zinc-blende ZnO, under 9 GPa pressure
functional: HSE06@PBE
theoretical lowest direct band-gap energy E_dir: 2.591 eV
expt.: ZnO (zinc blende, F-43m) at ambient pressure: band gap 3.27 eV

KYS2 (space group R-3m)
functional: HSE06@PBE
theoretical lowest direct band-gap energy E_dir: 4.124 eV

wurtzite silicon carbide
functional: PBE0@PBE
theoretical lowest direct band-gap energy E_dir: 5.731 eV
expt.: SiC (cubic, F-43m): smallest direct gap 6.0 eV (300 K)

CdMg2N2 (space group P-3m1, No. 164)
functional: GW (G0W0@PBE)
theoretical lowest direct band-gap energy E_dir: 1.349 eV

rutile GeO2 (space group P42/mnm), +3% biaxial strain in the (001) plane
functional: LDA
theoretical lowest direct band-gap energy E_dir: 1.351 eV
expt.: unstrained GeO2 (rutile, P42/mnm): band gap 4.68 eV

ordered Mg0.5Hg0.5S (space group P-4m2, No. 115), -2% equibiaxial strain in (001)
functional: HSE06
theoretical lowest direct band-gap energy E_dir: 2.095 eV

zinc-blende ZnSe, -0.8% strain applied along the [001] axis
functional: PW91
theoretical lowest direct band-gap energy E_dir: 1.313 eV
expt.: unstrained ZnSe (F-43m): band gap 2.8 eV (0 K)

xenotime-type scandium phosphate
functional: HSE06
theoretical lowest direct band-gap energy E_dir: 7.135 eV